formula; system; functional; remark; result
2H-aluminum nitride; Si substitutional on Al adjacent to an O substitutional on N, in its lowest form at each charge; r²SCAN; "the pair may not be bound; not checked against measurements"; "relaxation volume at charge +2, Fermi level at the top of the valence band -2.5 Å^3; relaxation volume ΔV_rel of the +2 charge state, Fermi energy at the conduction band edge 11.0 Å^3; dΔE_f/dε for (001) in-plane biaxial strain (positive in tension), q = +2, ε_F = 0 at the VBM 249 meV/%; rate of change of formation energy with axial tensile strain, stress applied along [100] only, charge +2, electron chemical potential at the valence band maximum 89 meV/%"
gaseous ZnEt(iPr)⁺; doublet, cation of: ethyl(isopropyl)zinc; ωB97X-D3(BJ); -; E_ZPE 4.246 eV